Calculated properties

Formula & Space group & Theory & Excess of the least direct gap over the band gap by DD-r2SCANH [eV] \\
\hline
SnGeO₄ & I4̄, no. 82 & DD-r²SCANH with spin-orbit coupling & 0.15 \\
Zn₄Cu₂Sr₉O₁₄ & C2/m, no. 12 & DD-r²SCANH with spin-orbit coupling & 0.13 \\
strontium yttrium niobate & Fm3̄m, no. 225 & DD-r²SCANH with spin-orbit coupling & 0.00 \\
Mg3Ti2O7 & Cmc21 & DD-r²SCANH & 0.00 \\
Sr₃BaO₄ & Pm3̄m, no. 221 & DD-r²SCANH with spin-orbit coupling & 0.00 \\
Ga₂Si₂O₇ & P2₁/c, no. 14 & DD-r²SCANH with spin-orbit coupling & 0.03 \\
ScAlCO & P63mc & DD-r²SCANH & 1.26 \\
GaNaTe₂ & I4/mcm, no. 140 & DD-r²SCANH with spin-orbit coupling & 0.26 \\
CuIn5Se4S4 & P-42m & DD-r²SCANH with spin-orbit coupling & 0.00 \\
NbFeSb & F-43m & DD-r²SCANH with spin-orbit coupling & 0.69 \\
BeLiP & P4/nmm, no. 129 & DD-r²SCANH & 0.47 \\
Hf₇Sr₂O₁₆ & R3̄, no. 148 & DD-r²SCANH with spin-orbit coupling & 0.23 \\